Simulation summary

* Sr2Gd2O5 [P4/mmm]: r2SCAN net magnetic moment μ 0.00 Bohr magnetons per atom
* ScCoNi3As4 [P3m1]: r²SCAN+rVV10 (remark: the magnetic order is undecided) net magnetic moment μ 0.00 Bohr magnetons per atom
* BaYNiO4 [Pnma]: r²SCAN+U (remark: the magnetic order is undecided) net magnetic moment μ 0.14 Bohr magnetons per atom
* AgInS2 [P3m1]: r2SCAN net magnetic moment μ 0.00 Bohr magnetons per atom